- Ti$_6$PdSb (Pm-3, No. 200): anisotropic Eliashberg theory in PBEsol T$_c$ obtained by solving the anisotropic Eliashberg equations 1.9 K
- SrMg (Pm-3m, No. 221): anisotropic Eliashberg theory in PBEsol T$_c$ obtained by solving the anisotropic Eliashberg equations 0.0 K
- HfNb$_4$MoSn$_2$ (P-4m2, No. 115): anisotropic Eliashberg theory in PBEsol T$_c$ obtained by solving the anisotropic Eliashberg equations 21.3 K
- Zr$_3$O (R-3c, No. 167): anisotropic Eliashberg theory in PBEsol T$_c$ obtained by solving the anisotropic Eliashberg equations 0.0 K